Calculated properties

- the reactant complex of the gas-phase ligand exchange Ir(CH2CHCHCH2)Cp + AlCl3 → Ir(CH2CHCHCH2)Cl + AlCpCl2, singlet: ωB97X-D3(BJ) Ir-C distance (bond that the reaction breaks) 2.20 Å, Ir-C Mayer bond order (bond that the reaction breaks) 2.27, Al-Cl distance (bond that the reaction breaks) 2.15 Å, Al-Cl Mayer bond order (bond that the reaction breaks) 1.05, Ir-Cl distance (bond that the reaction forms) 3.73 Å, Ir-Cl Mayer bond order (bond that the reaction forms) 0.00